DFT results

Q: What does r2SCAN molecular dynamics give for the recoil ejection of AlF from the surface of rearranged form of amorphous Al2O3 with F, then modified (O replaced by 2 F: 0.9 per nm²) (collective outward surface-normal recoil of 27.5 eV on AlF with its co-shared ligands, 3 Al-O, 1 Al-F and 1 F-Al substrate bonds, Al 3.95 Å below the highest atom, 1.11 nm² cell, 0 K, one trajectory) (remark: a learned potential made the glass)?
A: The magnetic moment within the AlF's atomic spheres (at 5.09 fs) is 0.00 μB, the magnetic moment within the AlF's atomic spheres (at 10.61 fs) is 0.00 μB, the magnetic moment within the AlF's atomic spheres (at 16.87 fs) is 0.00 μB, the magnetic moment within the AlF's atomic spheres (at 23.86 fs) is 0.13 μB, the magnetic moment within the AlF's atomic spheres (at 33.2 fs) is 0.30 μB and the magnetic moment within the AlF's atomic spheres (at 43.93 fs) is 0.37 μB.